Calculated properties

Crystal & System & Functional & Remark & Result \\
\hline
amorphous InGaZnO$_{4}$ (a-InGaZnO$_{4}$) & O atom (bonded to 1 Ga and 2 Zn; 3.93 Å from the defect) at an O vacancy (charge +2; the missing O was bonded to 3 In and 1 Ga; nearest metals Ga at 2.1 Å, In at 2.3 Å, In at 2.4 Å, In at 2.5 Å and Zn at 3.1 Å) & LAK on r2SCAN geometries & such values missed their lab check; a learned potential made the glass; includes a lasting rearrangement of the glass & oxygen-17 quadrupolar coupling C_Q -2.39 MHz \\
SiO$_{2}$(101) (α-cristobalite, 4.9 single silanols/nm²) & band of the Hf-Cl stretch of Cl bonded to Hf (the higher in wavenumber of 2 such; one mode per cell) at the reacting site after the step O-HfCl3* + N2H4 → O-HfCl2(NHNH2)* + HCl (earlier: HfCl4 binds at O-H and loses Cl as HCl), in-plane cell area of 1.6 nm² & PBEsol & such values missed their lab check in r2SCAN+rVV10; the product may have lower forms; less sure, as it couples to atoms that were held & harmonic frequency 363 cm^-1 \\